Simulation summary

InGaZnO$_4$ (amorphous, low density, 4.75 g/cm³), O atom (bonded to 2 In and 2 Zn at 2.10 to 2.37 Å), non-defective cell, melt-quench realization 2
functional: LAK on r2SCAN geometries
remark: such values missed their lab check; a learned potential made the glass
¹⁷O NMR quadrupolar coupling parameter C_Q: -1.97 MHz

RhNbP in Pnma, after r2SCAN structural relaxation, unit cell with b < a < c
functional: r2SCAN+SOC + Boltzmann transport with a constant mean free path
remark: the same calculation in r2SCAN missed its lab check
single-band carrier concentration at 295 K from the absolute value of the mean R$_H$: 2.27 ×10²² cm⁻³
Hall mobility μ$_H$ at 295 K per nanometer of mean free path: 1.64 cm²/Vs